DFT results

optB86b-vdW gives Mo$_2$WB$_6$ (No. 166) (remark: doubtful: the cell and its end members may not have kept one structure) an enthalpy of mixing ΔH$_{mix}$ from the P6/mmm end members MoB$_2$ and WB$_2$ of -12.54 meV/atom.